| compound | symmetry | functional | DOS near EF (about ±0.2 eV) [states/eV per atom] |
|---|---|---|---|
| tetragonal GeHf2C2Sn | I-4m2, No. 119 | DFT-r2SCAN | 0.386 |